{"formula": "CrNi5As", "sg": "P4/mmm", "xc": "r2SCAN", "unscreened plasma energy of free electrons [eV]": 3.14, "least unscreened plasma energy over polarisations [eV]": 3.08, "lowest plasmon [eV]": 13.86, "plasmonic quality −ε1/ε2 at 633 nm": 0.26, "sunlight absorbed by an opaque piece [%]": 37, "daylight through a 10 nm film [%]": 18}
{"formula": "NiFe2", "sg": "Cmcm", "xc": "r2SCAN", "unscreened plasma energy of free electrons [eV]": 6.57, "least unscreened plasma energy over polarisations [eV]": 6.34, "lowest plasmon [eV]": 14.87, "plasmonic quality −ε1/ε2 at 633 nm": 0.15, "sunlight absorbed by an opaque piece [%]": 34, "daylight through a 10 nm film [%]": 23}
{"formula": "FeMn2", "sg": "I4/mmm", "xc": "r2SCAN", "unscreened plasma energy of free electrons [eV]": 3.42, "least unscreened plasma energy over polarisations [eV]": 3.35, "lowest plasmon [eV]": 10.93, "plasmonic quality −ε1/ε2 at 633 nm": 0.47, "sunlight absorbed by an opaque piece [%]": 39, "daylight through a 10 nm film [%]": 27}
{"formula": "AlNi2Sc3", "sg": "P4/mmm", "xc": "r2SCAN", "unscreened plasma energy of free electrons [eV]": 4.98, "least unscreened plasma energy over polarisations [eV]": 4.42, "lowest plasmon [eV]": 13.74, "sunlight absorbed by an opaque piece [%]": 45, "daylight through a 10 nm film [%]": 35, "width of hyperbolic range [eV]": 0.00}
{"formula": "Ti2PdP2", "sg": "P63/mmc", "xc": "r2SCAN", "unscreened plasma energy of free electrons [eV]": 2.38, "lowest plasmon [eV]": 18.79, "sunlight absorbed by an opaque piece [%]": 45, "daylight through a 10 nm film [%]": 27, "width of hyperbolic range [eV]": 0.00, "mean interband ε2 from 800 to 2500 nm": 38}
{"formula": "ScAu2Ge", "sg": "Cmcm", "xc": "r2SCAN", "unscreened plasma energy of free electrons [eV]": 3.68, "least unscreened plasma energy over polarisations [eV]": 2.89, "lowest plasmon [eV]": 13.32, "sunlight absorbed by an opaque piece [%]": 45, "daylight through a 10 nm film [%]": 19, "width of hyperbolic range [eV]": 0.09}
{"formula": "InPt6Ta", "sg": "P4/mmm", "xc": "r2SCAN", "unscreened plasma energy of free electrons [eV]": 1.96, "least unscreened plasma energy over polarisations [eV]": 1.89, "sunlight absorbed by an opaque piece [%]": 40, "daylight through a 10 nm film [%]": 11, "mean interband ε2 from 800 to 2500 nm": 29}
{"formula": "Au5Sb", "sg": "C2/m", "xc": "r2SCAN", "unscreened plasma energy of free electrons [eV]": 6.12, "least unscreened plasma energy over polarisations [eV]": 5.75, "plasmonic quality −ε1/ε2 at 633 nm": 0.66, "sunlight absorbed by an opaque piece [%]": 29, "daylight through a 10 nm film [%]": 22, "width of hyperbolic range [eV]": 0.00}
{"formula": "CoNi2As4", "sg": "C2/m", "xc": "r2SCAN", "unscreened plasma energy of free electrons [eV]": 4.72, "least unscreened plasma energy over polarisations [eV]": 3.32, "lowest plasmon [eV]": 20.55, "plasmonic quality −ε1/ε2 at 633 nm": 0.03, "sunlight absorbed by an opaque piece [%]": 39, "daylight through a 10 nm film [%]": 20}
{"formula": "InAgMg6", "sg": "P-6m2", "xc": "r2SCAN", "unscreened plasma energy of free electrons [eV]": 5.57, "least unscreened plasma energy over polarisations [eV]": 5.51, "lowest plasmon [eV]": 11.08, "plasmonic quality −ε1/ε2 at 633 nm": 1.3, "sunlight absorbed by an opaque piece [%]": 18, "daylight through a 10 nm film [%]": 17}
{"formula": "PtAg2Au6", "sg": "C2/m", "xc": "r2SCAN", "unscreened plasma energy of free electrons [eV]": 7.28, "least unscreened plasma energy over polarisations [eV]": 6.67, "plasmonic quality −ε1/ε2 at 633 nm": 1.0, "sunlight absorbed by an opaque piece [%]": 26, "daylight through a 10 nm film [%]": 38, "width of hyperbolic range [eV]": 0.00}
{"formula": "La4GeBiSe2", "sg": "P2/m", "xc": "r²SCAN+rVV10", "unscreened plasma energy of free electrons [eV]": 3.09, "least unscreened plasma energy over polarisations [eV]": 2.98, "lowest plasmon [eV]": 0.82, "width of clear window above plasmon [eV]": 0.00, "sunlight absorbed by an opaque piece [%]": 65, "daylight through a 10 nm film [%]": 48}